crystal  space group  functional  shear elastic modulus [GPa]  E [GPa]  Poisson ratio (ν)  density [g/cm^3]  bulk modulus of elasticity [GPa]  universal anisotropy index A^U
ScRuAl3  Pm-3m  r²SCAN  80.1  200  0.25  4.67  131  0.97